Calculated properties

| Crystal | System | Method | Remark | Energy of the transition state less that on the clean surface, both relative to the gas [eV] |
|---|---|---|---|---|
| reaction Ir(EtCp)(cod)* → Ir(cyclo[CCH2CH2CHCHCH2CH2CH])(EtCp)* + H* on Ir(211) precovered with 5.5 H per nm² | 1.82 nm² cell, cod: 1,5-cyclooctadiene | RPBE//rev-vdW-DF2 | the barrier may be far too high, as the path may not begin at the reactant's lowest pose; the clean surface was searched harder than the layer | 2.26 |